Q: What does PBEsol give for Be₂Zn₃S₃Te₂ in R3m?
A: The mean electron mass is 0.20 m_e.